transition-state theory on r2SCAN+rVV10 (no better than guessing on published processes) gives the initial uptake of SiH3Cl with no inhibitor on bare Si(100), with buckled dimers (p(2×2)) versus amorphous SiO2 with 4.1 OH per nm² (precursor at 10 Pa) (remark: this method missed its lab check on sticking probabilities; first steps on ideal surfaces, not a film's selectivity; one patch of a glass that a learned potential made; the slab has a lower form; this approach missed its lab check on selectivity) a Δlog₁₀(uptake rate) at 400 °C (bare Si minus SiO2) of 5.9, a Δlog₁₀(uptake rate) at 500 °C (bare Si minus SiO2) of 5.2 and a Δlog₁₀(uptake rate) at 600 °C (bare Si minus SiO2) of 4.2.